Computed values

crystal & space group & system & theory & theoretical maximum bandgap in the neighbourhood of the Fermi energy [eV] & theoretical E_gap (HOMO-LUMO) [eV] \\
\hline
Zn2CaNa2O4 & #12 & Ga on the Zn site, 1 in 6 & r2SCAN & 2.218 & 0.000 \\
Mg3Sn5O8 & Pm & - & HSE12 & 1.359 & 1.359 \\